Compound & Symmetry & Method & Result \\
\hline
MgHgZn$_{2}$O$_{4}$ & Pm, no. 6 & MACE-MPA-0 (machine-learned potential) & shear modulus (Hill average) 29.67 GPa; Young's modulus (Hill average) 81.11 GPa; Poisson's ratio (Hill average) 0.367; longitudinal speed of sound in a polycrystal 4.715 km/s; transverse speed of sound in a polycrystal 2.160 km/s; elastic Debye temperature 302.9 K \\
ordered In$_{0.2}$Ga$_{0.8}$ & P4/nbm, no. 125 & WC & density of states within about 0.2 eV of the Fermi level 0.380 states/eV per atom \\